{"compound": "HfNbO4", "space_group": "I41md", "method": "HSE", "computed band gap Eg [eV]": 1.5}
{"compound": "orthorhombic BiTi2Zr", "space_group": "Cmcm", "method": "r²SCAN", "formation energy [eV/atom]": -0.3}
{"compound": "monoclinic Sc2CsCl7", "space_group": "P2_1/m", "method": "r2SCAN+rVV10", "magnetization M [Bohr magnetons per atom]": 0.0}
{"compound": "rhombohedral Li2Si", "space_group": "R-3m", "method": "r²SCAN", "formation energy [eV/atom]": -0.2}